First-principles data

a CuInP2S6-type monolayer of CuInP2S6, at +2% biaxial strain, relaxed from a polar start, dipole pointing up
functional: HSE06 on r²SCAN+rVV10 geometries
remark: not checked against measurements
E_VBM(K) − E_vac (top side): -6.596 eV
Γ-point CB edge position vs. top vacuum level: -3.993 eV

amorphous oxide of In and Ga in the atomic ratio 1:5, In atom (bonded to 6 O at 2.09 to 2.54 Å), non-defective cell, melt-quench realization 1
functional: HSE06 on r²SCAN geometries
remark: such values missed their lab check, which had only other elements; a learned potential made the glass; the sign means little, as η is near 1
¹¹⁵In quadrupole coupling C_Q (eQV_zz/h): -174 MHz

shorted FeCAP made of (001)-oriented Pca21 Hf0.5Zr0.5O2 and Mo(110) electrodes, 8 cation monolayers of ordered alloy strained -2% biaxially, misfit taken up by straining the bcc Mo, atomically abrupt interfaces, no domain walls, polarization referred to the cubic fluorite structure
functional: r²SCAN+rVV10
remark: not checked against measurements
out-of-plane zero-field polarization of the structure at the film center, relative to cubic fluorite: 62.3 μC/cm²
mid-film electric displacement: 62.5 μC/cm²
strain normal to the interface at the film's mid-thickness, taking bulk with the same in-plane lattice as zero: -0.1 %
average out-of-plane polar displacement of cations relative to anions in the bulk: 0.30 Å

gaseous Zn(hfac)2, hfac: hexafluoroacetylacetonato
functional: PBE0-D3(BJ)
Zn-O bond distance, center to ligand: 1.941 Å
q_IAO of the central Zn: 1.55 e
atoms-in-molecules (AIM) charge of the central Zn atom: 1.41 e

the reaction NH3* + O* → NH2* + OH* on Si-terminated C54-TiSi2(111)
functional: RPBE//rev-vdW-DF2
activation barrier from reactants adsorbed at infinite separation: 0.62 eV

w-GaN:Y with Y at 16.7% of cation sites, (0001) film, εxx = εyy = 0%, single SQS cell (Ga40Y8N48)
functional: r2SCAN
remark: not checked against measurements
electromechanical coupling factor kt²: 5.0 %

hydroxylated anatase TiO2(001) surface (4.7 terminal OH/nm²), surface O atom (bonded to 3 Ti; 3.5 Å below the surface's top heavy atom)
functional: HSE06 ΔSCF on r²SCAN+rVV10 geometries
remark: the real surface's full reconstruction is left out
O 1s XPS binding energy on the vacuum scale with single-line experimental calibration: 535.73 eV

HfO2 (polar orthorhombic, Pca2_1) co-doped with Y on 12.5% and Ti on 6.25% of cation sites, with charge-compensating vacancies on 3.12% of the O sublattice, unstressed, disorder represented by a single Hf26Y4Ti2O62 quasirandom cell
functional: PBEsol
remark: not checked against measurements; the polar phase is strongly distorted
K_VRH: 209 GPa
modulus of rigidity (Hill average): 91 GPa

an isolated pair of neutral Cl and W atoms, lowest electronic state found, relative to the separate atoms
functional: scalar-relativistic ωB97M-V
remark: not checked against measurements
E_int at R = 0.3 Å: 7338.0 eV
E_int at R = 0.35 Å: 4904.5 eV
E_int at R = 0.4 Å: 3393.0 eV
E_int at R = 0.45 Å: 2388.6 eV
E_int at R = 0.5 Å: 1711.8 eV
E_int at R = 0.6 Å: 939.6 eV

reaction Ru(C6H6)(chd)* → Ru(cyclo[CCHCHCHCHCH])(chd)* + H* on Ru(10-11), chd: 1,3-cyclohexadiene
functional: harmonic transition-state theory on rev-vdW-DF2
remark: this method missed its lab check on barriers
log10(kf/s⁻¹) at 200 °C: 9.6
log10(kf/s⁻¹) at 300 °C: 10.3
log10(kf/s⁻¹) at 400 °C: 10.8
log10 kb (s⁻¹ per site, unit coverages) at 300 °C: -18.3
log10 γ at 300 °C, γ = reaction probability per gas-surface collision: 0.0

Mg at the coincidence heterointerface formed by Ta-terminated trigonal Ta2N(0001) and Cu(111), substitutional solute on the Cu sublattice at 3.3 Å from the interfacial plane, 0.72 nm² per solute, 13:9 supercell matching, rotation 13.9°, in-plane strain in Ta2N of -1.2% and -1.2%
functional: r2SCAN
remark: not checked against measurements; an idealized interface, with no sites tried inside the Ta2N
segregation energy ΔE_seg from a bulk Cu substitutional site (negative if bound): 0.11 eV

bond-breaking step that turns adsorbed HCO into adsorbed CO plus hydrogen adatom on Co/Si-terminated CoSi2(110)
functional: optB88-vdW//rev-vdW-DF2
remark: not checked against measurements
reaction energy E_rxn, non-interacting separate adsorbates: -0.44 eV

two-atom system of uncharged I and Bi in free space, sign convention: + for a positive Bi end, state: lowest found
functional: scalar-relativistic r²SCAN
dipole moment at R = 0.9 Å: 1.33 D
dipole moment at R = 1 Å: -0.50 D
dipole moment at R = 1.1 Å: -1.05 D
dipole moment at R = 1.2 Å: -1.28 D
dipole moment at R = 1.3 Å: -1.41 D
dipole moment at R = 1.4 Å: -1.52 D

an adlayer of CH3C on Si-terminated Mo5Si3(110), 1.01 nm² cell
functional: r²SCAN+rVV10//rev-vdW-DF2
remark: not checked against measurements
mean reaction energy per adsorbate for forming the adlayer from CH4(g) and H2(g), at 1.0 nm⁻²: 1.54 eV
mean reaction energy per adsorbate for forming the adlayer from CH4(g) and H2(g), at 3.0 nm⁻²: 1.51 eV
mean reaction energy per adsorbate for forming the adlayer from CH4(g) and H2(g), at 4.0 nm⁻²: 1.61 eV
mean reaction energy per adsorbate for forming the adlayer from CH4(g) and H2(g), at 6.0 nm⁻²: 1.73 eV
mean reaction energy per adsorbate for forming the adlayer from CH4(g) and H2(g), at 7.0 nm⁻²: 1.84 eV
mean reaction energy per adsorbate for forming the adlayer from CH4(g) and H2(g), at 8.0 nm⁻²: 1.95 eV

tetragonal HfO2 in P42/nmc with non-compensating O vacancies at 1.56% of the O sites, clamping: polar-phase (001) plane at -2% biaxial strain, orientation: lowest in energy for this phase, cell: Hf32O63
functional: r²SCAN+rVV10
remark: this method missed its lab check
total energy relative to the ferroelectric orthorhombic (Pca2_1) film: 70.5 meV per formula unit

A-lanthanum sesquioxide, F atom occupying an O lattice site (FO), substitutional site 1a, first coordination shell 6 × La and 6 × O, average site-to-neighbour distance 2.94 Å
functional: r2SCAN
QTAIM charge of the F atom with the defect in the +1 charge state: -0.86 e

amorphous phase of InGaZnO4 (270 K/ps quench), Ga atom (bonded to 4 O; 3.82 Å from the defect) at interstitial H (charge +1; as a hydroxyl; nearest metals Ga at 2.5 Å, Zn at 2.5 Å, Ga at 2.7 Å, Ga at 3.4 Å and In at 3.4 Å)
functional: LAK on r²SCAN geometries
remark: such values missed their lab check; a learned potential made the glass
⁷¹Ga quadrupolar coupling constant C_Q: -23.9 MHz

a Ga vacancy with added H near the interface of amorphous SiO2 on amorphous InGaZnO4 (model 2), 2.4 Å into the amorphous InGaZnO4 from interface 1
functional: r2SCAN
remark: one site in one model; includes a wider rearrangement of the stack; the defect moves or rebonds away from this site; not checked against measurements
H binding energy at fixed charge state q = +1 (free-atom reference, positive = bound): 3.98 eV
Eb(H) at EF = midgap of a-InGaZnO4 (vs. free H atom, Eb > 0 means bound): 4.29 eV

cubic boron monoarsenide, C atom occupying an As lattice site (CAs), charge state -1, free-carrier scattering neglected
functional: PBEsol (partly with r²SCAN force constants) + T-matrix and Boltzmann transport
remark: the same calculation in r2SCAN missed its lab check on dopants that give free carriers; from a small supercell, whose images affect the defect strongly
n_defect for a 10% reduction in κL at 300 K: 8.9e+17 cm^-3
n_defect for a 50% reduction in κL at 300 K: 1e+19 cm^-3

HfF4(100) facet, reaction Hf* + F* + HNMe2(g) → Hf(NMe2)* + HF(g) at a top Hf atom (originally bonded to 6 F), in-plane supercell area: 1.52 nm2
functional: ωB97M-V//r²SCAN+rVV10
remark: not checked against measurements
ligand-uptake reaction energy: 0.69 eV

F⁻ attack on a SiH3-SnH3 cluster representing SiGeSn with Si–Sn bond rupture in aqueous medium, 3 added explicit waters, c(etchant) = 1 mol/L, along the associative path
functional: LC-ωPBE-D3(BJ)/SMD//B3LYP-D4
remark: this method missed its lab check
Gibbs free energy barrier at 25 °C (largest rise from the reactants or any preceding minimum): 76.6 kJ mol⁻¹
log10 k (Eyring, per bond, k in s⁻¹, 25 °C, 1 M etchant): -0.6

Y2Mo3Si4 (P21/c), r2SCAN structure, axes c < a < b
functional: r²SCAN + spin-orbit coupling
ratio λ/⟨σ⟩ of mean free path to direction-averaged conductivity (constant λ): 54.7 ×10⁻¹⁶ Ω m²

Si(110) surface with all other sites capped by H, band of the Si-H stretch of SiH3 bonded to Si (one mode per cell) at the reacting site before the step SiH3* → SiH* + H2(g) (at two bonded surface atoms (Si-SiH3 and Si-H)), slab model with a cell area of 1.3 nm²
functional: rev-vdW-DF2
harmonic frequency ω: 2175 cm-1

SiO2, recoiling O atom, α-quartz structure, bonded to 2 Si, 180-atom cell at 0 K, kicked along [0.1 0.09 -0.19 1], 54° from pointing at a bonded neighbour, on a line that passes 1.3 Å from the Si atom 1.0 Å ahead, one trajectory after a recoil of 15.7 eV
functional: r2SCAN
remark: not checked against measurements
maximum potential energy along the trajectory relative to the perfect crystal: 13.08 eV